{"compound": "interstitial F at the coincidence interface of Si-terminated NiSi2(111) with Ta-terminated WC-type TaN(0001)", "system": "one solute atom per 0.88 nm², matched at 7:12 surface cells, rotated by 10.9°, TaN strained by -1% and -1%", "method": "r²SCAN", "remark": "not checked against measurements; an idealized interface, with no sites tried inside the TaN; the host has moments that may be an artifact; the conductor would break within itself first", "free-surface segregation energy from an interstitial site in bulk NiSi₂ (negative if bound), solute on the TaN fracture surface [eV]": -4.82}